Calculated properties

Q: What does DFT-HSE06 give for a defect pair of a S substitutional on O and a Zr substitutional on Hf in baddeleyite-type hafnium oxide (in its lowest form at each charge) (remark: the supercell may bias an open shell's anisotropy; not checked against measurements)?
A: The linear strain dependence of the formation energy under in-plane biaxial tension on (001), defect charge -1, Fermi level pinned at the valence band edge is -328 meV/% and the strain derivative of the defect formation energy under uniaxial tension along [100], charge state -1, Fermi level at the VBM is -69 meV/%.

Task: estimate the HSE06-D3(BJ) result for the band of the O-H stretch of hydrogen-bonded OH bonded to Si (one mode per cell) at the reacting site after the step O-HfBr3* + H2S → O-HfBr2(SH)* + HBr (earlier: HfBr4 binds at O-H and loses Br as HBr) on α-cristobalite SiO2(101) with a single-silanol density of 4.9 nm⁻² (1.6 nm² cell) (remark: the product may have lower forms).
Answer: d_avg of the bonds involved in the stretching mode 0.975 Å